Calculated properties

formula, symmetry, system, theory, remark, result, expt.
Sr3AsN, P63/mmc, -, HSE, -, formation energy -0.89 eV per atom, -
Ba2LuTaO6, Fm-3m, -, r²SCAN, -, density 8.19 g/cm³; energy above competing phases -100 meV/atom; cohesive energy 6.83 eV/atom, -
Li2BC, R-3m, -, r2SCAN+rVV10, -, density 1.53 g/cm³; energy above competing phases 17 meV/atom; cohesive energy 4.63 eV/atom; states at Fermi level 0.13 per eV per atom, -
PbF4, I41/amd, -, r2SCAN+rVV10, -, bulk modulus 68 GPa, -
IO3, R-3, -, HSE, -, calculated least direct gap 2.16 eV, -
FrUTaO6, Imma, without spin polarization, r²SCAN, -, bulk modulus 99 GPa, -
Th4(B12O20)(PO4)4, P-1, -, r²SCAN, -, density 3.74 g/cm³; energy above competing phases 56 meV/atom; cohesive energy 6.66 eV/atom, -
PbB2O2F4, P1, -, r²SCAN, without LO-TO splitting, highest zone-center phonon 1183 cm⁻¹, -
LiYPd2Bi2, P63/mmc, -, "a learned potential, harmonic, on a structure that the potential relaxed and DFT didn't", -, "lowest optical phonon at Γ (negative if imaginary) by a learned potential 21 cm⁻¹; highest phonon at Γ without the LO shift by a learned potential 308 cm⁻¹; lowest phonon among the waves that double the cell (negative if imaginary) by a learned potential 14 cm⁻¹; most imaginary phonon (negative, or 0 if there is none) by a learned potential 0 cm⁻¹; top of the phonon spectrum by a learned potential 308 cm⁻¹; mean phonon frequency by a learned potential 128 cm⁻¹", -
cubic perovskite KTaO3, -, -, r²SCAN, -, "electronic permittivity 4.91; lowest optical vibration at Γ -20 cm⁻¹; highest vibration at Γ, with the longitudinal shift 798 cm⁻¹", electronic permittivity = 4.592
PaAs2, P4/nmm, -, "phonons alone in r2SCAN, at 300 K", -, mean free path of electrons at 300 K in r2SCAN 6.2 nm, -
ScNbTe2, P-6m2, -, r2SCAN+rVV10, -, magnetic moment 0.00 μB per atom, -
KGaAs, P4/nmm, -, r²SCAN, -, density 3.75 g/cm³; energy above competing phases 127 meV/atom; cohesive energy 2.62 eV/atom; states at Fermi level 0.22 per eV per atom, -
defect chalcopyrite CdIn2Se4, I-4, -, r2SCAN+rVV10, without LO-TO splitting, highest zone-center phonon 220 cm⁻¹, -
LuBi2S4Cl, C2/m, -, HSE, -, calculated least direct gap 2.81 eV, -
AgMgInBr6, R3, -, optB86b-vdW, -, calculated band gap 1.81 eV, -
PbGeBr2Cl2, P21, -, r2SCAN+rVV10, without LO-TO splitting, highest zone-center phonon 303 cm⁻¹, -
Na2HfSb2, P-3m1, -, r²SCAN, -, density 5.66 g/cm³; energy above competing phases 110 meV/atom; cohesive energy 3.20 eV/atom; states at Fermi level 0.09 per eV per atom, -
chalcopyrite AgAlS2, -, -, DD-r2SCANH with spin-orbit coupling, -, calculated band gap 3.89 eV, band gap = 3.13 eV (chalcopyrite)
Sr2NbSbO6, R3, -, r²SCAN, -, energy above competing phases 114 meV/atom, -
PbBiO2Br, Cmcm, -, HSE, -, magnetic moment 0.00 μB per atom, -
HgAsS3, P-1, -, r2SCAN+rVV10, -, formation energy -0.13 eV per atom, -
T2-phase Ta5GeB2, -, -, GGA-PBE, -, "spin polarisation of the current, negative for the minority spin 0.0 %", -
Mg2AgAl, I4/mmm, -, r²SCAN, -, magnetic moment 0.00 μB per atom, -
LiCl, P63mc, -, HSE, -, calculated least direct gap 7.35 eV, "LiCl (NaCl structure, Fm-3m): band gap = 9.4 eV"
antifluorite Ca2Ge, -, -, r²SCAN, -, electronic permittivity by r2SCAN 9.80, -
LiSrGe2, Pnma, -, r2SCAN+rVV10, -, highest plasma frequency of any direction 3.74 eV; difference between the highest and the lowest plasma frequency 1.90 eV, -
TiSe3, P21/m, "temperature: 600, doping: 21", scattering in proportion to the density of states in r2SCAN with spin-orbit coupling, -, "Seebeck coefficient with 10²¹ electrons per cm³ at 600 K, with scattering in proportion to the density of states -87 μV/K; Seebeck coefficient with 10²¹ holes per cm³ at 600 K, with scattering in proportion to the density of states 55 μV/K", -
KCu3S2, P-3m1, -, r²SCAN, -, electronic permittivity by r2SCAN 5.60, -
KHgCl, Cmcm, -, r²SCAN, -, density 4.85 g/cm³; energy above competing phases 56 meV/atom; cohesive energy 2.31 eV/atom; states at Fermi level 0.07 per eV per atom, -
NbS3, Pnma, -, r2SCAN+rVV10, -, volume 20.2 Å³ per atom, -
BiMgO2Br, Cmcm, -, HSE, -, calculated least direct gap 4.72 eV; density 6.18 g/cm³; energy above competing phases 102 meV/atom, -